Computed values

At the r2SCAN level, CsZnTl₄ [#71] shows an enthalpy of formation of -0.10 eV/atom.
According to r2SCAN+rVV10, In₂GeSe₄ [#12] has an enthalpy of formation of -0.50 eV/atom.
At the r2SCAN level, TiP4O12 [Pbcn] shows an enthalpy of formation of -2.44 eV/atom.
At the r2SCAN level, La₂ZrS₅ [#62] shows an enthalpy of formation of -2.30 eV/atom.
At the r2SCAN level, Pb₃ZrTi₂O₉ [#25] shows an enthalpy of formation of -2.59 eV/atom.
At the r2SCAN level, CaNiIn₄ [#51] shows an enthalpy of formation of -0.34 eV/atom.
According to r2SCAN+rVV10, Ge3Te4 [R-3m] has an enthalpy of formation of -0.03 eV/atom.
According to r2SCAN+rVV10, La₄InSb₂ [#122] has an enthalpy of formation of -1.07 eV/atom.
According to r2SCAN, Pd₂SnBi [#59] has an enthalpy of formation of -0.39 eV/atom.
According to HSEsol, Cs₂HgGeTe₄ [#121] has an enthalpy of formation of -0.64 eV/atom.
At the r2SCANh level, cubic PbZrO3 [Pm-3m] shows an enthalpy of formation of -2.66 eV/atom.
According to OFR2, L12 TaCo3 [Pm-3m] has an enthalpy of formation of -0.24 eV/atom.
According to HSE06, M-SmTaO₄ has an enthalpy of formation of -3.36 eV/atom.
At the r2SCAN level, Ni20Zn3B6 [Fm-3m] shows an enthalpy of formation of -0.27 eV/atom.
Experimentally, Bi4GeTe7 (P-3m1) has a formation enthalpy of -191 kJ/mol. According to HSE06+D3, Bi₄GeTe₇ [#164] has an enthalpy of formation of -0.23 eV/atom.
At the r2SCAN level, LaSc₁₅Ta₁₆O₆₄ [#5] shows an enthalpy of formation of -3.47 eV/atom.
At the r2SCAN level, GaAl₇V₂₄O₇₂ [#2] shows an enthalpy of formation of -2.62 eV/atom.
At the r2SCAN level, L21 Ru₂FeSi shows an enthalpy of formation of -0.45 eV/atom.
At the r2SCAN level, Sm3Pd7Ga4 [C2/m] shows an enthalpy of formation of -0.88 eV/atom.
According to r2SCAN, Zr₆O [#148] (spin-unpolarized) has an enthalpy of formation of -0.88 eV/atom.
According to r2SCAN+U, Sr₇W₁₆SbO₄₈ [#1] has an enthalpy of formation of -2.38 eV/atom.
According to r2SCAN, CaAl2Si2-type BaMg2As2 [P-3m1] has an enthalpy of formation of -1.14 eV/atom.
According to r2SCAN, 2H-YCuO2 [P63/mmc] has an enthalpy of formation of -2.59 eV/atom.
At the OFR2 level, Zr₄CN₃ [#166] shows an enthalpy of formation of -1.74 eV/atom.
According to PBEsol, ScPt2In2 [P-3m1] has an enthalpy of formation of -0.80 eV/atom.
At the r2SCAN level, Sr2CaO3 [Fddd] shows an enthalpy of formation of -3.04 eV/atom.
At the r2SCANh level, SrMg₈Hg₃Zn₄S₁₆ [#119] shows an enthalpy of formation of -1.25 eV/atom.
As measured, PbO2 (P42/mnm) has a formation enthalpy of -277.4 kJ/mol (tetragonal, 298 K). According to r2SCAN, beta-PbO₂ [#136] has an enthalpy of formation of -0.96 eV/atom.
According to r2SCANh, Ag₁₆Cu₈SbP₇S₃₂ [#82] has an enthalpy of formation of -0.32 eV/atom.
According to r2SCAN+U, ZnVO(PO₄) [#15] has an enthalpy of formation of -2.36 eV/atom.
At the r2SCAN+D4 level, HoSbTe3 [R-3m] shows an enthalpy of formation of -0.85 eV/atom.
According to r2SCAN, Ti15OsS32 [Cm] has an enthalpy of formation of -1.39 eV/atom.